formula & space group & system & method & remark & density of states N(E) averaged over approximately EF ± 0.4 eV [states/eV per atom] \\
\hline
Ce2LaO3 & P-3m1, #164 & neutral interstitial La (La_i), periodic cell with 24 atoms & r²SCAN+D3(BJ)-ATM & doubtful & 1.070 \\
HfNbC2 & Pmmm, #47 & Zr-for-Hf substitution (ZrHf), +0.8% biaxial strain in the (100) plane (cubic {110}), 1 in 8 substituted & r²SCAN & - & 0.265 \\
Sn2Si4CGe5 & P1, #1 & Bi-for-Sn substitution (BiSn) (site 1 of 2), 1 in every 4 substituted & PBEsol & - & 0.164 \\
SbTaS2Se2 & P-6m2, #187 & neutral Sb antisite on the Se site (SbSe), periodic cell with 24 atoms & rev-vdW-DF2 & - & 0.316 \\
InLiO & P4/mmm & under -1.5% of biaxial strain in the (001) plane (on the ordered crystal's own axes) & SCAN & - & 0.149 \\
LaB6 & Pm-3m, #221 & neutral interstitial La (La_i), periodic cell with 28 atoms & PBEsol & - & 0.228 \\
Hf2TaNbN4 & P3m1 & - & PBEsol & - & 0.269 \\
pyrite-type PtSb2 & - & neutral interstitial Sb (Sb_i), periodic cell with 48 atoms & r²SCAN+D3(BJ) & - & 0.232 \\